Computed values

SevenNet-0 (machine-learned potential) gives ordered Mg0.25Cd0.75S0.875Se0.125 in P3m1 a K_0 of 50 GPa.
PET-OMat-S (machine-learned potential) predicts that SrVMnP2 in I-4m2 has a K_0 of 56 GPa.
PET-OMat-S (machine-learned potential) gives MgV3N in Pm-3m (on the lattice of MgTi3N) a K_0 of 143 GPa.
r²SCAN gives K2ThF6 in P-62m a K_0 of 50 GPa.
PET-OMAD-S (machine-learned potential) gives ordered AlAs0.8Sb0.2 in I-4 a K_0 of 63 GPa.
PET-OMat-S (machine-learned potential) gives Eu2Pd2Al in Fdd2 a K_0 of 58 GPa.
r²SCAN gives Ni2AgIn2 in P3m1 a K_0 of 112 GPa.
r²SCAN gives Mg2Cu in Fm-3m a K_0 of 49 GPa.
PBEsol gives LaTlS2 in R-3m a K_0 of 46 GPa.
MACE-MPA-0+D3(BJ) (machine-learned potential) gives KScC2O6 in R-3 a K_0 of 49 GPa.
optB88-vdW predicts that KNbSe2 in P63/mmc has a K_0 of 60 GPa.
SevenNet-0 (machine-learned potential) predicts that YMn3Zn9 in C2/m (remark: not the ground state) has a K_0 of 64 GPa.
PBEsol gives BaAl in P-1 a K_0 of 25 GPa.
PBEsol predicts that Zr3ReAl3Si2 in P-62m has a K_0 of 142 GPa.
MACE-MPA-0 (machine-learned potential) predicts that BaPd2Si2 in P4/nmm has a K_0 of 37 GPa.
r²SCAN predicts that ordered In0.8Ga0.2Sb0.8As0.2 in I-4m2 has a K_0 of 48 GPa.
PET-OMat-S (machine-learned potential) gives Nb8Re in I4/mmm a K_0 of 186 GPa.
HSEsol gives Zr6RuGa2 in P-62m a K_0 of 123 GPa.
PBEsol gives ZrNbGaC in P-6m2 a K_0 of 166 GPa.
SevenNet-l3i5 (machine-learned potential) predicts that Sc2FeAl4Ga2 in I4/mmm has a K_0 of 94 GPa.
Experimentally, Mg2C (Fm-3m) has a bulk modulus of 87 GPa (cubic). r²SCAN gives antifluorite dimagnesium carbide a K_0 of 100 GPa.
PET-OMat-S (machine-learned potential) gives Ga5ScN6 in Pmm2 a K_0 of 157 GPa.
r²SCAN gives SrCd3Al2 in P6/mmm (in the SrAg3Al2 lattice) a K_0 of 89 GPa.
r²SCAN predicts that Lu4SbSe3 in I4/mmm has a K_0 of 84 GPa.